DFT results

PET-OMat-S (machine-learned potential) run on tetragonal CaFe2PAs (100) (space group I4mm), film 7.8 angstroms in thickness finished: γ_surf = 1.42 J m⁻²